DD-r²SCAN run on 4H-SiC, Re dopant on a Si site, Si_k site, net magnetic moment 2 μB when the charge is +1 and 1 μB when it is 0 (remark: such values missed their lab check) finished: emission width at 0 K (electron capture at charge +1) = 0.29 eV, emission width at 0 K (hole capture at charge 0) = 0.31 eV
binary-encounter-Bethe (BEB) theory on Hartree-Fock orbitals with an ωB97M-V threshold run on gaseous NiCl2, name: nickel dichloride (remark: not checked against measurements; Hartree-Fock's electronic state may differ from DFT's) finished: total electron-impact ionization cross section at 12 eV = 0.0481 Å², total electron-impact ionization cross section at 15 eV = 1.07 Å², total electron-impact ionization cross section at 20 eV = 3.20 Å², total electron-impact ionization cross section at 30 eV = 5.96 Å², total electron-impact ionization cross section at 50 eV = 8.28 Å², total electron-impact ionization cross section at 70 eV = 8.78 Å²
RPBE//rev-vdW-DF2 run on the reaction C2H4* → CH2CH* + H* on Al/Ni-terminated NiAl(110) precovered with 6.4 Al(CH3) per nm², 0.94 nm² cell (remark: the layer rearranges into a higher form than its reference, and a lower one may exist; only an estimate, as no saddle converged) finished: activation barrier from the adsorbed reactant = 2.34 eV, reverse activation barrier from the separately adsorbed products = 0.57 eV, energy of the transition state relative to the gas-phase reactant = 2.41 eV
r²SCAN (VASP) run on Al1 Sb1 [#216], substitutional Sn on the Sb site at the (111) intrinsic stacking fault, in the q = -1 charge state finished: Bader charge of Sn (on the site nearest the fault plane) = -1.8 e, shortest Sn-Al distance (on the site nearest the fault plane) = 2.629 Å, displacement of Sn off its site (on the site nearest the fault plane) = 0.01 Å, Bader charge of Sn (far from the fault) = -1.8 e, shortest Sn-Al distance (far from the fault) = 2.623 Å, displacement of Sn off its site (far from the fault) = 0.00 Å
a collision-limit estimate on CCSD(T)//PBE0-D3(BJ) run on gas-phase reaction [PbCl2]2 → 2 PbCl2 (remark: not checked against measurements) finished: log10 of an upper bound on the high-pressure rate constant in s⁻¹ (200 °C) = 4.2, log10 of an upper bound on the high-pressure rate constant in s⁻¹ (300 °C) = 6.7, log10 of an upper bound on the high-pressure rate constant in s⁻¹ (400 °C) = 8.5
DD-RSH-CAM run on α-quartz SiO2 [#154], Ir dopant on a Si site (remark: spin-orbit coupling matters here, and is left out; less sure for a partly filled d or f shell; the host's gap may be too wide) finished: transition level above valence band (-2/-4) = 9.59 eV, transition level below conduction band (-2/-4) = 1.33 eV
a collision-limit estimate on r²SCAN-D4//PBE0-D3(BJ) run on the gas-phase reaction InMe2(CH2tBu) → InMe2 + CH2tBu (remark: not checked against measurements) finished: log10 of an upper bound on the high-pressure rate constant in s⁻¹ (200 °C) = -5.1, log10 of an upper bound on the high-pressure rate constant in s⁻¹ (300 °C) = -0.7, log10 of an upper bound on the high-pressure rate constant in s⁻¹ (400 °C) = 2.4
DFT-r2SCAN run on amorphous InGaZnO4, O atom (bonded to 2 In and 1 Ga; 3.35 Å from the defect) at an O vacancy (charge +2; the missing O was bonded to 2 In and 1 Zn; nearest metals In at 1.9 Å, In at 2.3 Å, Zn at 2.4 Å, Ga at 3.4 Å and Ga at 3.5 Å) (remark: not checked against measurements; a learned potential made the glass; includes a lasting rearrangement of the glass; without the cell's charged background, about 0.2 eV higher per unit of positive charge; with the core hole its sign may differ) finished: initial-state O 1s binding-energy shift (relative to its element's mean in the defect-free film) = 0.03 eV, initial-state O 1s binding-energy shift (relative to the same atom without the defect) = -0.04 eV